First-principles data

crystal	space group	method	remark	net magnetic moment μ [μB/atom]
Mg2ZnO3 (magnesium zinc oxide)	Immm	r²SCAN+rVV10	-	0.00
Sr3Zn2P4	C2/m	r²SCAN+rVV10	-	0.00
Ti4MoN4 (titanium molybdenum nitride)	I4/m	r2SCAN meta-GGA	-	0.00
Ti8O13	P-1	r2SCAN meta-GGA	the magnetic order is undecided	0.00